Computed values

- Mg2Cr3TiS8 (R-3m): r2SCAN gap slope with pressure 1.4 meV/GPa, calculated gap slope with log volume -0.12 eV, calculated least direct gap slope with log volume -0.41 eV, log moment slope with log volume 0.36, hydrostatic bulk modulus 86.6 GPa
- InCrSnF6 (P3m1): r2SCAN+U+rVV10 gap slope with pressure -184 meV/GPa, calculated gap slope with log volume 3.50 eV, calculated least direct gap slope with log volume 3.50 eV, log moment slope with log volume -0.01, hydrostatic bulk modulus 19.0 GPa
- BaAgInF6 (P312): r2SCAN gap slope with pressure -22.0 meV/GPa, calculated gap slope with log volume 1.05 eV, calculated least direct gap slope with log volume 0.87 eV, hydrostatic bulk modulus 47.7 GPa
- KFe2(HSeO3)(SeO3)3 (P2): r2SCAN+U gap slope with pressure 32.1 meV/GPa, calculated gap slope with log volume -1.38 eV, calculated least direct gap slope with log volume -1.38 eV, log moment slope with log volume -0.01, hydrostatic bulk modulus 42.9 GPa
- rhombohedral B4C (R-3m): r2SCAN gap slope with pressure -1.3 meV/GPa, calculated gap slope with log volume 0.29 eV, calculated least direct gap slope with log volume 0.63 eV, hydrostatic bulk modulus 234 GPa [experiment: bulk modulus = 255 GPa]
- Mg4NF5 (C2/m): r2SCAN gap slope with pressure 42.5 meV/GPa, calculated gap slope with log volume -2.74 eV, calculated least direct gap slope with log volume -2.74 eV, hydrostatic bulk modulus 64.4 GPa
- CsRbTeF6 (P3): r2SCAN gap slope with pressure -15.6 meV/GPa, calculated gap slope with log volume 0.40 eV, calculated least direct gap slope with log volume 0.46 eV, hydrostatic bulk modulus 25.5 GPa
- Ta2RhIrSn2 (Pm): r2SCAN gap slope with pressure 1.8 meV/GPa, calculated gap slope with log volume -0.34 eV, calculated least direct gap slope with log volume -0.34 eV, hydrostatic bulk modulus 189 GPa
- Ni(O2)2F2 (Pca2_1): r2SCAN+rVV10 gap slope with pressure -31.1 meV/GPa, calculated gap slope with log volume 0.44 eV, calculated least direct gap slope with log volume 0.54 eV, log moment slope with log volume 0.16, hydrostatic bulk modulus 14.0 GPa
- K2Hf3OF12 (R-3m): r2SCAN gap slope with pressure 43.2 meV/GPa, calculated gap slope with log volume -2.47 eV, calculated least direct gap slope with log volume -2.51 eV, hydrostatic bulk modulus 57.2 GPa
- huntite-type GdFe3(BO3)4: r2SCAN+U gap slope with pressure 15.9 meV/GPa, calculated gap slope with log volume -2.74 eV, calculated least direct gap slope with log volume -2.81 eV, log moment slope with log volume 0.03, hydrostatic bulk modulus 172 GPa
- Cs2BeCl4 (Pnma): r2SCAN+rVV10 gap slope with pressure 216 meV/GPa, calculated gap slope with log volume -3.89 eV, calculated least direct gap slope with log volume -3.65 eV, hydrostatic bulk modulus 18.0 GPa
- La3NiGeS7 (P1): r2SCAN gap slope with pressure -13.6 meV/GPa, calculated gap slope with log volume 0.87 eV, calculated least direct gap slope with log volume 0.67 eV, log moment slope with log volume 0.37, hydrostatic bulk modulus 64.0 GPa
- NaZn4P3 (R-3m): r2SCAN gap slope with pressure -20.1 meV/GPa, calculated gap slope with log volume 1.08 eV, calculated least direct gap slope with log volume -0.09 eV, hydrostatic bulk modulus 53.6 GPa
- SrAgRhF6 (P312): r2SCAN gap slope with pressure 1.3 meV/GPa, calculated gap slope with log volume -0.07 eV, calculated least direct gap slope with log volume -0.26 eV, hydrostatic bulk modulus 55.8 GPa
- Na2PdF4 (P21/c): r2SCAN gap slope with pressure -10.1 meV/GPa, calculated gap slope with log volume 0.42 eV, calculated least direct gap slope with log volume 0.44 eV, hydrostatic bulk modulus 41.4 GPa